DFT results

Formula & System & Method & Remark & Thermochemical threshold at 0 K [eV] \\
\hline
dissociative electron attachment to gas-phase GaHF$_2$ yielding H⁻ and GaF$_2$ & - & ωB97M-V//ωB97X-D3(BJ) & not checked against measurements & 2.62 \\
gas-phase dissociative ionization e⁻ + Pt(CO)2(NCMe) → Pt(CO)(NCMe)⁺ + CO + 2 e⁻ & NCMe: acetonitrile & B2GP-PLYP-D3(BJ)//ωB97X-D3(BJ) & not checked against measurements & 8.70 \\